Calculated properties

diamond cubic Si (Fd-3m), Ge on Si's site next to interstitial N, charge +1, Cs symmetry, local vibrational mode: the highest of 2, mainly a stretch of Si-N by RPBE at r²SCAN's lattice → harmonic wavenumber (64-site cell, one k-point) 850 cm-1
amorphous SiO2 with 4.1 OH per nm², band of the umbrella of CH3 bonded to Si (2 modes per cell) at the reacting site after the step O-H* + SiMe3(NMe2) → O-SiMe2(NMe2)* + CH4, 1.5 nm² cell by rev-vdW-DF2 (remark: such values missed their lab check in r2SCAN+rVV10; one small patch, and a learned potential made the glass; the product may have lower forms) → harmonic wavenumber (intensity-weighted mean) 1256 cm-1
β-Si3N4 (P63/m), C on N's site next to C on Si's site, charge 0, Cs symmetry, local vibrational mode: the 2nd highest of 3, mainly a stretch of N-C, in a phonon gap by PBEsol at r²SCAN's lattice (remark: its lab check passed, but had no case like this; may lie within the host's longitudinal optical band) → harmonic wavenumber 779 cm-1
hydroxylated monoclinic HfO<sub>2</sub>(-111) with terminal and bridging OH densities of 2.3 and 2.3 nm⁻² respectively, loss peak (mostly the O-H stretch of weakly hydrogen-bonded OH bonded to Hf) in the infrared difference spectrum (after less before, reacting groups only, field normal to the surface, 20 cm-1 line width) of the step (O)2HfCl2* + H2O → (O)2HfCl(OH)* + HCl (earlier: HfCl4 binds at O-H and loses Cl as HCl, then the grafted group loses Cl as HCl to another O-H), 1.3 nm² surface cell by r²SCAN+rVV10 (remark: such values missed their lab check in r2SCAN+rVV10; the product may have lower forms) → harmonic wavenumber 3740 cm-1